First-principles data

amorphous InGaZnO₄ cooled from the melt at 3 K/ps, Zn atom (bonded to 4 O; 3.58 Å from the defect) at an O vacancy holding two H (charge +2; as one H on metal and a hydroxyl; the missing O was bonded to 2 In and 1 Ga; nearest metals Ga at 1.9 Å, In at 2.0 Å, In at 2.3 Å, Ga at 3.3 Å and Zn at 3.6 Å) by LAK on r²SCAN geometries (remark: such values missed their lab check; a learned potential made the glass) → quadrupole coupling C_Q of ⁶⁷Zn 31.2 MHz